Crystal; Symmetry; Case; Method; Remark; Result
silicon (Si); Fd-3m; As interstitial at the 90° Shockley partial dislocation, Burgers vector 1/6⟨112⟩, line along ⟨110⟩, glide plane (111), core structure: glide set, with the double-period reconstruction, one defect per 15.4 Å of line; dielectric-dependent r2SCAN hybrid on r2SCAN geometries; "the same calculation in r2SCAN missed its lab check; the core shifts or is rebuilt, so it depends on the defects' spacing"; defect–dislocation binding energy for q = 0, positive for attraction 3.03 eV
La2Si2O7 in non-crystalline form; -; reaction La-O + NH3 → La-NH2 + H-O of one molecule with one La-O bond, breaking one 2.36 Å bond, chosen for its low saddle-point energy, between an attacked La with 7 O ligands and a leaving O linking 3 La at 109° and 110° to the bond; PBE0-D3(BJ) on r2SCAN+rVV10 geometries; "not checked against measurements; a learned potential made the glass; other bonds change too; the search is unsure in glasses with a metal"; insertion energy of the intact molecule from the gas phase to a site beside the bond in the empty glass -0.03 eV
an extra N atom in amorphous Ti35Al15N50; -; in one cell, at the highest saddle of the easiest endless path, with nearby atoms Ti 1.81, Ti 1.98, Ti 2.23 Å away, without zero-point energy; RPBE on rescaled r2SCAN geometries; "not checked against measurements; exchange with the host's own atoms wasn't searched, and may be easier; for H in metallic glasses such barriers are mostly above the measured ones; a learned potential made the glass"; "activation energy for permeation per atom relative to N2 gas 1.63 eV; Ea for diffusion 3.02 eV"
amorphous gallium zinc oxide with an atomic Ga:Zn ratio of 5:1; -; "O atom (neighbours Ga at 1.83 Å (which has 4 O), Ga at 1.89 Å (5 O), Ga at 1.93 Å (3 O); 3.0 Å from the defect) at an O vacancy (charge 0; the missing O was bonded to 3 Ga; nearest metals Ga at 1.5 Å, Ga at 1.6 Å, Ga at 2.3 Å, Ga at 3.4 Å and Ga at 3.4 Å)"; r2SCAN ΔSCF; "not checked against measurements; a learned potential made the glass"; O 1s core-level binding energy shift relative to the O average in the defect-free film -0.15 eV